formula; space group; functional; remark; energy of formation [eV per atom]
AsCoPd; F-43m, No. 216; PET-OMat-S (machine-learned potential); -; -0.13
Al3AsP6Sb4; R3m, No. 160; PET-OMat-S (machine-learned potential); -; -0.08
OSc6Sn2; P-3m1, No. 164; SevenNet-0 (machine-learned potential); -; -1.10
IrO12RuSr8; R-3, No. 148; MS0; doubtful: it includes the strain energy of another functional's geometry; -2.45
MgPb4SSe4; I4/m, No. 87; DFT-PBEsol; -; -0.66
CdO8SiZn5; Immm, No. 71; DFT-r2SCAN; -; -1.75
Nb2SnSSe5; P3m1; r2SCAN+D3(BJ); -; -0.78
Al2PtTi6; P-62m, No. 189; DFT-PBEsol; -; -0.42
Au3BiInNi; P3m1, No. 156; DFT-r2SCAN; -; 0.07
Ta4Ti5; I4/mmm, No. 139; SG4; -; 0.09
AlNi5; P4/mmm, No. 123; DFT-r2SCAN; -; -0.17
As3In5PSb; Imm2, No. 44; MS-PBEl; -; -0.19